First-principles data

hydroxylated α-cristobalite SiO2(101) (single silanols, 4.9 OH/nm²), C atom (in a molecule with no bond to the surface; bonded to 3 H and Ga) of intact adsorbed GaMe, coverage 0.61 per nm² by PBEsol ΔSCF on r2SCAN+rVV10 geometries (remark: not checked against measurements; at best metastable, as a reacted form is lower) => core-level C 1s binding-energy shift (relative to C bonded to 3 H and Ga in gaseous GaMe) -0.70 eV